Simulation summary

formula & case & method & remark & result \\
\hline
the reaction CH3C(CH)CHC(CH)CH3* + O* → CH3C(C)CHC(CH)CH3* + OH* on Ru(10-15) & - & rev-vdW-DF2 & this method missed its lab check & activation barrier from the separately adsorbed reactants 1.01 eV \\
amorphous InGaZnO4 & Zn atom (bonded to 3 O and 1 H; to 4 O without the defect; 1.79 Å from the defect) at interstitial H (charge -1; as H on metal; nearest metals Ga at 1.7 Å, Zn at 1.8 Å, Ga at 2.9 Å, Zn at 2.9 Å and Ga at 3.2 Å) & r²SCAN & such values missed their lab check; a learned potential made the glass; usually not the lowest form at this charge & quadrupole coupling C_Q of ⁶⁷Zn 24.2 MHz; field-gradient asymmetry η 0.67 \\